Computed values

Ca3N2 (tricalcium dinitride) (P-3m1, trigonal), (11-20) face, d_slab = 9.6 Å by PBEsol (remark: doubtful: the cells may differ in a second way, such as a distortion that only some of them made, so their differences needn't come from the stated change) → specific surface energy 1.01 J/m^2